First-principles data

formula & symmetry & functional & shear modulus [GPa] & Young's modulus (Y) [GPa] \\
\hline
HfCuGeAs & P4/nmm & r2SCAN meta-GGA & 75 & 189 \\